{"compound": "alpha-quartz silicon(IV) oxide", "system": "interstitial sodium (Na_{i}), charge 0, spin 1/2, about C1 symmetry, nucleus: O with 2 Si at 1.60 to 1.72 Å and 1 Na at 2.18 Å, 1.72 Å from the atom with the most spin", "method": "r2SCAN on HSE06 geometries", "remark": "this charge is never the stable one; in a test radical the isotropic part was over 25% off the all-electron value", "¹⁷O A_iso [MHz]": -32.4, "anisotropic ¹⁷O hyperfine coupling constant b (A∥ = a + 2b) [MHz]": -2.45}
{"compound": "m-hafnium(IV) oxide", "system": "interstitial tungsten (W_{i}), charge -1, spin 1/2, about C1 symmetry, nucleus: O with 3 Hf at 2.13 to 2.21 Å and 1 W at 2.14 Å, 2.14 Å from the atom with the most spin", "method": "HSE", "¹⁷O A_iso [MHz]": 0.07, "anisotropic ¹⁷O hyperfine coupling constant b (A∥ = a + 2b) [MHz]": -3.85, "site spin magnetisation (Voronoi-cell integration) [electrons]": 0.033, "atomic p spin population ρp (PAW sphere) [electrons]": 0.007}
{"compound": "monoclinic ZrO2", "space_group": "P21/c", "system": "N on O's site, charge +2, spin 1/2, on the O site with 3 Zr at a mean 2.09 Å, about C1 symmetry, nucleus: O with 3 Zr at 2.06 to 2.13 Å, 2.72 Å from the atom with the most spin", "method": "PBEsol on HSE06 geometries", "¹⁷O A_iso [MHz]": -7.66, "anisotropic ¹⁷O hyperfine coupling constant b (A∥ = a + 2b) [MHz]": -5.79, "¹⁷O NQCC [MHz]": -0.75, "site spin magnetisation (Voronoi-cell integration) [electrons]": 0.036}
{"compound": "alpha-aluminum(III) oxide", "space_group": "R-3c, #167", "system": "vacancy–nitrogen defect pair (VAl–NO), charge -1, spin 1/2, about C1 symmetry, nucleus: O with 1 N at 1.42 Å and 2 Al at 1.92 to 2.00 Å, 1.42 Å from the atom with the most spin", "method": "DD-PBE0 on HSE06 geometries", "¹⁷O A_iso [MHz]": -11.5, "anisotropic ¹⁷O hyperfine coupling constant b (A∥ = a + 2b) [MHz]": -16.9, "¹⁷O NQCC [MHz]": -12.7, "site spin magnetisation (Voronoi-cell integration) [electrons]": 0.076}
{"compound": "indium gallium zinc oxide", "space_group": "P2/m, #10", "system": "silver replacing gallium (AgGa), Ga and Zn ordered in rows, charge +1, spin 1/2, about Cs symmetry, nucleus: O with 1 Ag at 1.97 Å and 3 In at 2.23 to 2.37 Å, 3.09 Å from the atom with the most spin", "method": "PBEsol on HSE06 geometries", "¹⁷O A_iso [MHz]": -2.10, "anisotropic ¹⁷O hyperfine coupling constant b (A∥ = a + 2b) [MHz]": -3.90, "¹⁷O NQCC [MHz]": -7.14, "site spin magnetisation (Voronoi-cell integration) [electrons]": 0.015}
{"compound": "anatase titanium(IV) oxide", "system": "copper replacing titanium (CuTi), charge +2, spin 5/2, about Cs symmetry, nucleus: O with 1 Cu at 2.01 Å and 2 Ti at 2.08 to 2.16 Å, 2.01 Å from the atom with the most spin, mean of 2 alike", "method": "DD-PBE0 on HSE06 geometries", "remark": "a lower, rearranged state exists", "¹⁷O A_iso [MHz]": -15.8, "anisotropic ¹⁷O hyperfine coupling constant b (A∥ = a + 2b) [MHz]": -22.2, "¹⁷O NQCC [MHz]": -11.9, "site spin magnetisation (Voronoi-cell integration) [electrons]": 0.998}
{"compound": "wurtzite zinc monoxide", "system": "arsenic replacing zinc (AsZn), charge +2, spin 1/2, about C3v symmetry, nucleus: O with 1 As at 1.86 Å and 3 Zn at 2.09 to 2.14 Å, 1.86 Å from the atom with the most spin, mean of 3 alike", "method": "r2SCAN on HSE06 geometries", "remark": "this charge is never the stable one; in a test radical the isotropic part was over 25% off the all-electron value", "¹⁷O A_iso [MHz]": -159, "anisotropic ¹⁷O hyperfine coupling constant b (A∥ = a + 2b) [MHz]": -25.2}